Cs₃FeS₄ [#139] | DFT-PBEsol (remark: not the ground state) | energy of formation -0.66 eV/atom
Ti₁₂AlSi₅C₆ [#189] | OFR2 (remark: doubtful: it includes the strain energy of another functional's geometry) | energy of formation -0.87 eV/atom